Calculated properties

With rev-vdW-DF2, we obtain for Sn in place of one Ni atom 0.5 Å below the Ni/Si-terminated NiSi(111) surface (axes b < a < c) (remark: a host atom moved far off its site) a Sn z-coordinate relative to the top atoms of the clean slab (positive towards vacuum) of -0.09 Å, a Sn off-centering distance of 0.56 Å, a d_min(Sn–Ni) of 2.61 Å, a d_min(Sn–Si) of 2.75 Å, a q_Bader(Sn) of 0.36 e and a maximum host-atom displacement Δr_max of 1.36 Å.